DFT results

formula & case & functional & remark & result \\
\hline
CH₃CH₂I* → CH₃CHI* + H* step on an Ru(0001) slab with 1.9 chd per nm² already adsorbed & 1.59 nm² cell, chd: 1,3-cyclohexadiene & optB88-vdW//rev-vdW-DF2 & the same calculation in rev-vdW-DF2 missed its lab check on clean surfaces' barriers; an adsorbed state may be short-lived; only an estimate, as no saddle converged; further bonds break past the saddle; the top lies below the separated reactants or products & activation barrier for the back reaction starting from separately adsorbed products -0.88 eV \\
the reaction Si2H6* → 2 SiH3* on Si-terminated tetragonal WSi2(112) precovered with 4.8 CH3 per nm² & 1.24 nm² cell & RPBE//rev-vdW-DF2 & the barrier may be too high, as the path starts above the reactants' lowest state; the layer rearranges into a higher form than its reference, and a lower one may exist & activation barrier for the back reaction starting from separately adsorbed products 1.58 eV; transition-state energy referenced to the vapour-phase reactant 2.86 eV; transition-state destabilization relative to the clean surface, both energies referenced to the gas (positive = less stable) 1.93 eV \\